Simulation summary

BeZn2Se3 (Imm2, #44), constrained to the BeZn2S3 lattice
functional: DSH
theoretical energy gap: 3.56 eV

SrMgAg2AlIn (C2/m)
functional: HSE06
theoretical energy gap: 0.00 eV

Y3TaS7 (Cmcm, #63)
functional: HSE06
theoretical energy gap: 1.58 eV

chalcopyrite CdSnAs2
functional: HSE06
theoretical energy gap: 0.28 eV
measured: band gap 0.26 eV (chalcopyrite, 298 K)

Zr2S3Te (P3m1, #156), (0001) biaxial strain, ε = -1%
functional: r²SCAN+rVV10
theoretical energy gap: 0.00 eV

Mg3Ti2Ru (P4/mmm, #123), constrained to the Mg3Sc2Ru lattice
functional: HSE12+SOC
theoretical energy gap: 0.00 eV

CuInW2O8 (C2/c, #15)
functional: PBEsol
theoretical energy gap: 0.70 eV

AuPbBi (F-43m, #216)
functional: HSE06
theoretical energy gap: 0.00 eV

Al4GeO8 (C2/m), -2% uniaxial strain along [100]
functional: LDA
theoretical energy gap: 3.91 eV

MgCu2SiS2Te2 (C2)
functional: r²SCAN+D3(BJ)
theoretical energy gap: 1.59 eV

RbNaCdSnCl6 (R3)
functional: r²SCAN+rVV10
theoretical energy gap: 2.81 eV

Ga2PAs (P3m1, #156), (0001) biaxial strain, ε = +0.5%
functional: HSE06
theoretical energy gap: 1.62 eV
measured: unstrained GaP0.5As0.5 (alloy, F-43m): band gap 2.05 eV

Pt2CuAs (Fm-3m, #225)
functional: HISS+SOC
theoretical energy gap: 0.00 eV

CsHS (P21/m, #11)
functional: AM05
theoretical energy gap: 3.20 eV

CuCNTe (R3m, #160)
functional: GW (G0W0@HSE06)
theoretical energy gap: 2.91 eV

TiOsTe (F-43m, #216)
functional: PBEsol
remark: doubtful: two programs disagree under PBEsol
theoretical energy gap: 0.50 eV